the transition state of the gas-phase protolysis WH2(O)Cl2 + H2 → WH3(O)Cl + HCl, singlet path | ωB97X-V | W-Cl distance (breaking bond): 2.63 angstrom | Mayer bond order of the breaking W–Cl bond: 0.50 | breaking H-H bond distance: 1.12 angstrom | Mayer bond order of the scissile H–H bond: 0.27 | r_W–H (forming bond): 1.79 angstrom | Mayer's bond order for the nascent tungsten-hydrogen bond: 0.62
transition state for the gas-phase ligand-exchange reaction WH(O)₂Cl + AlH₃ → WH₂(O)₂ + AlH₂Cl, singlet path, step 2 of 2 | ωB97X-D3(BJ) | W–Cl distance (bond broken in the reaction): 2.37 angstrom | Mayer bond order of the W–Cl bond broken in the reaction: 1.00 | Al–H distance (bond broken in the reaction): 4.37 angstrom | Mayer bond order of the Al–H bond broken in the reaction: 0.00 | W-H internuclear distance for the bond formed in going from reactants to products: 1.69 angstrom | Mayer bond order of the W–H bond formed in the reaction: 0.96
encounter complex in the gas-phase protolytic reaction of WOCl₃F with HF yielding WOCl₂F₂ and HCl, singlet | ωB97X-D3(BJ) | W–Cl distance (bond broken in the reaction): 2.33 angstrom | Mayer bond order of the W–Cl bond broken in the reaction: 0.98 | H–F distance (bond broken in the reaction): 0.94 angstrom | Mayer bond order of the H–F bond broken in the reaction: 0.91 | W-F internuclear distance for the bond formed in going from reactants to products: 2.55 angstrom | Mayer bond order of the W–F bond formed in the reaction: 0.17